Simulation summary

Pt3Se4Te2 [P3m1], pressure: 1 GPa; r2SCAN+D3(BJ); mean density of states in a window of roughly ±0.2 eV centred on EF: 0.289 states/eV per atom
Sn2Ca2SiP [P4mm], in the Ca2Sn2AsP lattice; LDA; mean density of states in a window of roughly ±0.2 eV centred on EF: 0.410 states/eV per atom
Co2Cd2Ge [P-3m1]; PBEsol; mean density of states in a window of roughly ±0.2 eV centred on EF: 0.740 states/eV per atom; Hill-averaged shear modulus GH: 48.90 GPa; aggregate Young's modulus Y (VRH): 129.6 GPa; elastic tensor component C11: 205.4 GPa; elastic tensor component C12: 122.5 GPa; elastic tensor component C13: 84.48 GPa
La2Ni2GeSi [P-6m2]; HSE06; mean density of states in a window of roughly ±0.2 eV centred on EF: 0.616 states/eV per atom
ordered Hf0.5Zr0.5Li [P4mm]; TASK; mean density of states in a window of roughly ±0.2 eV centred on EF: 0.446 states/eV per atom; average Fermi velocity: 3.407 10⁵ m/s
vanadium copper silicide V2CuSi [P4/mmm], in the V2CuAl lattice; LDA (VWN); mean density of states in a window of roughly ±0.2 eV centred on EF: 0.589 states/eV per atom
SrAu2GeSn [Imm2]; HSE06; mean density of states in a window of roughly ±0.2 eV centred on EF: 0.234 states/eV per atom
InAl3N2Sb2 [Cm]; r2SCAN; mean density of states in a window of roughly ±0.2 eV centred on EF: 0.214 states/eV per atom
InAlAsBi [Pmmn], in the InAlAsSb lattice; r2SCAN; mean density of states in a window of roughly ±0.2 eV centred on EF: 0.322 states/eV per atom
Ga3AlP2Bi2 [R3m]; r2SCAN; mean density of states in a window of roughly ±0.2 eV centred on EF: 0.077 states/eV per atom
Nb5Fe [P4/mmm], +1.6% biaxial strain in the (001) plane; r2SCAN; mean density of states in a window of roughly ±0.2 eV centred on EF: 1.069 states/eV per atom; spin polarization near the Fermi level: 6.21 %; maximum local spin moment: 2.258 μB; strain energy per atom: 6.113 meV atom⁻¹; average in-plane stress (tensile positive): 3.594 GPa
Sr2CuZnN [P4/mmm]; HSE06; mean density of states in a window of roughly ±0.2 eV centred on EF: 0.577 states/eV per atom; Hill-averaged shear modulus GH: 25.32 GPa; aggregate Young's modulus Y (VRH): 65.57 GPa; elastic tensor component C11: 99.33 GPa; elastic tensor component C12: 20.56 GPa; elastic tensor component C13: 27.87 GPa